Calculated properties

compound	case	functional	remark	result
bond scission of adsorbed SiH2OH that gives SiHOH* and H* on molybdenum (111)	-	rev-vdW-DF2	this method missed its lab check	activation barrier from the adsorbed reactant 0.24 eV
reaction N2H4* → 2 NH2* on Ru(0001) precovered with 1.9 (EtCp) per nm²	lateral cell area: 1.59 nm²	rev-vdW-DF2	this method missed its lab check on clean surfaces' barriers	activation barrier from the adsorbed reactant 0.26 eV; reverse activation barrier from the separately adsorbed products 2.09 eV